r2SCAN meta-GGA run on Na₂Hf₃N₄ (space group R3̄m, rhombohedral) (remark: with spin-orbit coupling) finished: decomposition energy ΔE_d (compound minus competing phases) = 51 meV per atom
r2SCAN meta-GGA run on La₄Gd₁₂Al₁₆O₄₇ (space group Pm, monoclinic) finished: decomposition energy ΔE_d (compound minus competing phases) = 26 meV per atom, cohesive energy (E_coh) = 6.77 eV atom⁻¹
r2SCAN meta-GGA run on Co₉Ga₈Sn₂ (space group P4/mmm, tetragonal) finished: decomposition energy ΔE_d (compound minus competing phases) = 45 meV per atom, total DOS at the Fermi energy = 0.30 per eV per atom
r2SCAN meta-GGA run on Y4N2Te3 (space group Pnnm) finished: decomposition energy ΔE_d (compound minus competing phases) = 80 meV per atom
r²SCAN+rVV10 run on CsHf11Bi3 (space group P-3m1) finished: decomposition energy ΔE_d (compound minus competing phases) = 109 meV per atom, cohesive energy (E_coh) = 5.53 eV atom⁻¹, total DOS at the Fermi energy = 0.71 per eV per atom
r2SCAN meta-GGA run on AgVMoO₅(TeO₃) (space group P2₁/c, monoclinic) finished: decomposition energy ΔE_d (compound minus competing phases) = 39 meV per atom
r²SCAN+rVV10 run on Mg2Be6Te3Se5 (space group P1) finished: decomposition energy ΔE_d (compound minus competing phases) = 49 meV per atom, cohesive energy (E_coh) = 3.85 eV atom⁻¹
r²SCAN+rVV10 run on La₃BiN (space group Pm3̄m, cubic) (remark: with spin-orbit coupling) finished: decomposition energy ΔE_d (compound minus competing phases) = 48 meV per atom
r2SCAN meta-GGA run on OsSi₂P₄ (space group Pc, monoclinic) finished: decomposition energy ΔE_d (compound minus competing phases) = 12 meV per atom
r²SCAN+rVV10 run on CsZr₁₂Si₁₂Te₇Se₅I (space group Amm2, orthorhombic) finished: decomposition energy ΔE_d (compound minus competing phases) = 14 meV per atom, cohesive energy (E_coh) = 5.36 eV atom⁻¹, total DOS at the Fermi energy = 0.17 per eV per atom
r2SCAN meta-GGA run on sodium metaniobate (space group Cc, monoclinic) finished: decomposition energy ΔE_d (compound minus competing phases) = 56 meV per atom
r²SCANh run on CuMg₁₂BS₁₄ (space group P1, triclinic) finished: decomposition energy ΔE_d (compound minus competing phases) = 79 meV per atom